Calculated properties

crystal	symmetry	method	remark	top optical phonon [cm⁻¹]
La6As2SbBi3	C2/m	HSE06	without LO-TO splitting	151